crystal	space group	system	theory	remark	net magnetic moment [μB/atom]
yttrium manganese silicide (YMnSi)	P4/nmm, No. 129	-	rSCAN	-	0.66
Sr4Mn4SnGe3	I4mm	-	DFT-HSE06	not the ground state	1.62
barium ruthenium tantalum oxide (Ba2RuTaO6)	Fm-3m, No. 225	-	MN15-L	-	0.10
lanthanum nickel oxide (LaNiO4)	P-1, No. 2	-1% uniaxial strain parallel to [001]	DFT-PBEsol	-	0.16